Calculated properties

According to optB88-vdW//rev-vdW-DF2, the reaction Rh(C2H4)2(Cp)* + O* → Rh(C2H4)2* + cyclo[CH(O)CHCHCHCH]* on Rh(100) (remark: the same calculation in rev-vdW-DF2 missed its lab check; an adsorbate's ring lies on the surface, and has nearly left its metal; the saddle is only one stage's, and another may be higher; DFT didn't follow the whole path) has an activation barrier with respect to the separately adsorbed reactants of 1.26 eV.
According to RPBE//rev-vdW-DF2, the reaction Mo(CH2CHCH2)Cp(CO)2* + O* → MoCp(CO)2* + CH2CH(CH2)O* on Mo(321) (remark: an adsorbate's ring lies on the surface, and has nearly left its metal; the path may rise further; the barrier may be far too high, as the path may not begin at the reactant's lowest pose; only an estimate, as no saddle converged) has an activation barrier with respect to the separately adsorbed reactants of 1.54 eV.
According to rev-vdW-DF2, the reaction Cu(Me-amd)* + H* → Cu* + HMe-amd* on Al/Cu-terminated η2-CuAl(001) (axes b < c < a) (HMe-amd: N,N'-dimethylacetamidine, Me-amd: N,N'-dimethylacetamidinate) (remark: this method missed its lab check; the saddle is only one stage's, and another may be higher; DFT didn't follow the whole path) has an activation barrier with respect to the separately adsorbed reactants of 1.39 eV.
According to optB88-vdW//rev-vdW-DF2, the reaction Ta((CH3)3CN)(N(CH3)2)(NH)* + H* → Ta((CH3)3CN)(NH)* + HN(CH3)2* on N-terminated ε-TaN(10-11) (remark: the same calculation in rev-vdW-DF2 missed its lab check; the saddle is only one stage's, and another may be higher; DFT didn't follow the whole path) has an activation barrier with respect to the separately adsorbed reactants of 2.49 eV.